Simulation summary

| Compound | Space group | Functional | Result | experiment |
|---|---|---|---|---|
| Cs<sub>15</sub>Au<sub>16</sub> (001) surface | Pmm2 | r2SCAN | E<sub>surf</sub> 0.11 J/m2 | - |
| MgBeB<sub>4</sub>C<sub>4</sub> | Cm | r2SCANh | ΔH<sub>f</sub> -0.16 eV per atom | - |
| Ca<sub>3</sub>TiRh<sub>4</sub>Sn<sub>12</sub> | P4<sub>2</sub>/mcm | r2SCAN | volume per atom 23.1 Å³ per atom | - |
| Ag2Mn3(P2O7)2 | P-1 | r2SCAN+U | degree of spin polarisation of a current flowing in the best direction 0.00 %; maximum altermagnetic spin splitting 0.00 eV; mean altermagnetic band splitting 0.000 eV | - |
| LaAu<sub>3</sub>C<sub>3</sub> | P-3m1 | r2SCAN | D<sub>calc</sub> 10.42 g/cm3; energy relative to the most stable decomposition products 63 meV per atom; cohesive energy E<sub>c</sub> 5.67 eV per atom; DOS at E<sub>F</sub> 0.25 per eV per atom | - |
| NaTi<sub>2</sub>Ge<sub>2</sub>NOF<sub>18</sub> | P1 | r2SCAN | D<sub>calc</sub> 3.19 g/cm3; energy relative to the most stable decomposition products -5 meV per atom; cohesive energy E<sub>c</sub> 4.46 eV per atom | - |
| GeSb<sub>2</sub>Se<sub>5</sub> | P-1 | r2SCAN+rVV10 | D<sub>calc</sub> 4.92 g/cm3; energy relative to the most stable decomposition products 47 meV per atom; cohesive energy E<sub>c</sub> 3.14 eV per atom | - |
| NiSc<sub>2</sub>Se<sub>5</sub> | Cm | r2SCAN+rVV10 | volume per atom 21.4 Å³ per atom | - |
| Ti<sub>2</sub>GeO<sub>6</sub> | P321 | r2SCAN+rVV10 | volume per atom 9.9 Å³ per atom | - |
| hexagonal Ni<sub>2</sub>P | - | r2SCAN | bulk modulus B 209 GPa | - |
| Mn2O3 | R-3 | r2SCAN+U | bulk modulus B 176 GPa | Mn2O3 (phase not stated): bulk modulus = 169.1 GPa |
| Hf3Ta2Al2Si | Cmcm | r2SCAN | ΔH<sub>f</sub> -0.54 eV per atom | - |
| Rh<sub>2</sub>S<sub>3</sub> (11-26) surface | R-3c | r2SCAN | E<sub>surf</sub> 1.15 J/m2 | - |
| Na3Os5Pb2 | P21/c | r2SCAN | D<sub>calc</sub> 10.66 g/cm3; energy relative to the most stable decomposition products 100 meV per atom; cohesive energy E<sub>c</sub> 4.98 eV per atom; DOS at E<sub>F</sub> 0.50 per eV per atom | - |
| Sr<sub>2</sub>SbI | R-3m | HSE06 | calculated direct band gap 2.05 eV | - |
| MnFe<sub>3</sub>In<sub>4</sub>O<sub>12</sub> | Pmmn | r2SCAN+U | ΔH<sub>f</sub> -1.86 eV per atom | - |
| PdScTe<sub>3</sub> | Cm | r2SCAN+rVV10 | D<sub>calc</sub> 6.68 g/cm3; energy relative to the most stable decomposition products 22 meV per atom; cohesive energy E<sub>c</sub> 4.11 eV per atom; DOS at E<sub>F</sub> 0.26 per eV per atom | - |
| ZnSi<sub>2</sub>Bi<sub>2</sub> | P3 | r2SCAN+rVV10 | ΔH<sub>f</sub> 0.08 eV per atom | - |
| BaSrAuN | Cmcm | G0W0 from HSE06 with spin-orbit coupling | E<sub>inv</sub> (G0W0, negative for inverted bands) 0.77 eV; energy margin of the topological classification (G0W0) 0.77 eV; lasting inversion energy from one-shot GW 0.77 eV | - |
| Ta3SiBi2 | P4/nmm | r2SCAN+rVV10 | ΔH<sub>f</sub> -0.03 eV per atom | - |
| FeAl<sub>3</sub>C<sub>3</sub> | R3m | r2SCAN | magnetic moment 0.00 Bohr magnetons per atom | - |
| LaIrAs | I4<sub>1</sub>md | revTPSS | ΔH<sub>f</sub> -0.98 eV per atom | - |
| K<sub>3</sub>Ta<sub>2</sub>TcO<sub>8</sub>F | Cmcm | r2SCAN | bulk modulus B 149 GPa | - |
| Ta<sub>2</sub>Mn<sub>3</sub>Fe | P6<sub>3</sub>/mmc | r2SCAN | bulk modulus B 167 GPa | - |
| Na<sub>2</sub>HgSiO<sub>4</sub> | Pc | r2SCAN | volume per atom 13.9 Å³ per atom | - |
| Nb<sub>2</sub>Rh<sub>2</sub>B<sub>3</sub> | Pmm2 | r2SCAN | D<sub>calc</sub> 8.70 g/cm3; energy relative to the most stable decomposition products 161 meV per atom; cohesive energy E<sub>c</sub> 6.57 eV per atom; DOS at E<sub>F</sub> 0.44 per eV per atom | - |
| Y2Mn2O5 | I4/mmm | r2SCAN+U | volume per atom 16.0 Å³ per atom | - |
| Rh<sub>5</sub>BeAl<sub>4</sub> | P4/mmm | r2SCAN | D<sub>calc</sub> 8.27 g/cm3; energy relative to the most stable decomposition products 3 meV per atom; cohesive energy E<sub>c</sub> 5.62 eV per atom; DOS at E<sub>F</sub> 0.17 per eV per atom | - |
| Zr<sub>3</sub>W<sub>2</sub>O<sub>10</sub> | P2<sub>1</sub>/c | HSE06 | calculated band gap 0.31 eV | - |
| Sc<sub>2</sub>Be<sub>3</sub>SiC<sub>4</sub> | P-3m1 | r2SCAN | ΔH<sub>f</sub> -0.53 eV per atom | - |
| kröhnkite-type Na<sub>2</sub>Mn(SO<sub>4</sub>)<sub>2</sub>·2H<sub>2</sub>O | - | r2SCAN+U | degree of spin polarisation of a current flowing in the best direction 0.00 %; maximum altermagnetic spin splitting 0.00 eV; mean altermagnetic band splitting 0.000 eV; E(lowest non-altermagnetic order) − E(lowest altermagnetic order) -1.8 meV per magnetic atom | - |
| Ti<sub>2</sub>WO<sub>7</sub> | P-1 | r2SCAN+rVV10 | magnetic moment 0.00 Bohr magnetons per atom | - |